First-principles data

At the r²SCAN+U level, SrMnO$_2$ (space group C2/m, monoclinic) shows a computed smallest direct gap of 2.43 eV. According to DFT-r2SCAN, RbAlMo$_2$O$_8$ (space group P$\bar{3}$m1, trigonal) has a K$_0$ of 40 GPa. According to DFT-HSE06, tetragonal ScLaN2 (space group P4/nmm, #129) has a V/N of 15.6 Å^3/atom. According to DFT-HSE06, ZnHfNb$_2$O$_8$ (space group P2, monoclinic) has a computed smallest direct gap of 4.98 eV. At the DFT-r2SCAN level, Cs$_4$Hg$_2$Pb$_9$ (space group I4mm, tetragonal) shows a V/N of 44.1 Å^3/atom. At the r²SCAN+rVV10 level, CsAl$_2$F$_7$ (space group Cmcm, orthorhombic) shows a computed electronic band gap of 7.58 eV. At the DFT-HSE06 level, KN3 (space group C2/m) shows a computed smallest direct gap of 5.57 eV. According to HSEsol, In$_2$Se$_2$S (space group I4$_1$md, tetragonal) has a computed smallest direct gap of 2.30 eV, a calculated density of 4.23 g/cm^3 and an E$_{compound}$ − E$_{competing}$ phases of 51 meV atom⁻¹. According to DD-RSH-CAM with spin-orbit coupling, Cs$_2$K$_3$AgAs$_2$ (space group R$\bar{3}$m, rhombohedral) has a computed minimum direct energy gap less the fundamental gap with the dielectric-dependent range-separated hybrid DD-RSH-CAM of 0.16 eV. According to DFT-HSE06, CsNa$_9$Lu$_{10}$O$_{20}$ (space group I$\bar{4}$, tetragonal) has a calculated density of 7.44 g/cm^3. At the DFT-r2SCAN level, CeIrGe2 (space group Cmcm) shows a heat of formation of -0.85 eV atom⁻¹. At the DFT-PBEsol level, Lu3Co14Pd11 (space group P4/mmm) shows a V/N of 13.3 Å^3/atom. At the r²SCAN+U+rVV10 level, rhombohedral BiFeO3 (space group R3c) shows a calculated density of 8.42 g/cm^3 and an E$_{compound}$ − E$_{competing}$ phases of -6 meV atom⁻¹. In the lab, BiFeO3 (R3c) shows a density of 8.4 g/cm³. According to r²SCAN+rVV10, CoPdS2Br2 (space group P-3m1) (remark: the magnetic order is undecided) has a total magnetic moment per atom of 0.50 μB/atom. According to DFT-r2SCAN, CsInTe$_2$ (space group I$\bar{4}$2d, tetragonal) has a computed electronic band gap of 1.54 eV. Experimentally, CsInTe2 (I4/mcm) has a band gap of 2.16 eV. According to DFT-PBE, KMoF$_4$ (space group P4/mbm, tetragonal) has a V/N of 17.5 Å^3/atom.